DFT results

a-InGaZnO4 (cooling rate 3 K/ps), Ga atom (bonded to 4 O; 2.10 Å from the defect) at an O vacancy holding one H (charge +1; as H on metal; the missing O was bonded to 1 In, 1 Ga and 1 Zn; nearest metals In at 1.7 Å, Ga at 2.1 Å, Zn at 2.2 Å, Zn at 2.8 Å and Ga at 3.0 Å) by HSE06 on r2SCAN geometries (remark: such values missed their lab check; a learned potential made the glass) → quadrupole coupling C_Q of ⁷¹Ga -17.2 MHz